First-principles data

1. MnCoBi2Sb2 (Pm, no. 6): DFT-PBE (remark: doubtful: the cell and its end members may not have kept one structure) ΔH_mix relative to MnCoSb4 (P2/m) and MnCoBi4 (P2/m) 7.516 meV atom⁻¹